First-principles data

[r2SCAN+rVV10] W₂SiSe₄S₂ (P3̄m1): rigidity modulus = 37 GPa, elastic modulus = 89 GPa
[r²SCAN] Zr₂BN (Cmcm): rigidity modulus = 130 GPa, elastic modulus = 322 GPa
[r²SCAN] mercury pyroantimonate (C2/c): rigidity modulus = 71 GPa, elastic modulus = 187 GPa
[r²SCAN] Cu₃ZnS₃Cl (R3m): rigidity modulus = 17 GPa, elastic modulus = 46 GPa
[r²SCAN] Sc₂ZnC₂ (I4/mmm): rigidity modulus = 75 GPa, elastic modulus = 188 GPa
[r²SCAN] TiV₂N₃ (R3̄m): rigidity modulus = 182 GPa, elastic modulus = 461 GPa
[r²SCAN] HgAs2 (Pna21): rigidity modulus = 21 GPa, elastic modulus = 54 GPa
[r2SCAN+U] Na₂PbNiO₄ (C2/c): rigidity modulus = 62 GPa, elastic modulus = 155 GPa
[r2SCAN+rVV10] Li3Zr3Rh3Sn2Si (Imm2): rigidity modulus = 76 GPa, elastic modulus = 194 GPa
[r²SCAN] Ti₄N₅ (I4/m): rigidity modulus = 167 GPa, elastic modulus = 407 GPa
[r²SCAN] Ra2Sr2HgSi (P21/m): rigidity modulus = 10 GPa, elastic modulus = 26 GPa
[r2SCAN+rVV10] Sr₂BiI (R3̄m): rigidity modulus = 15 GPa, elastic modulus = 37 GPa
[r²SCAN] Mg₄HgCd₄S₉ (P3m1): rigidity modulus = 18 GPa, elastic modulus = 49 GPa
[r2SCAN+rVV10] antimony phosphate (P2₁/m): rigidity modulus = 24 GPa, elastic modulus = 62 GPa
[r2SCAN+rVV10] KNbSe2 (P-6m2): rigidity modulus = 40 GPa, elastic modulus = 100 GPa
[r²SCAN] HgAl₂GeSb₄ (I4̄2m): rigidity modulus = 28 GPa, elastic modulus = 72 GPa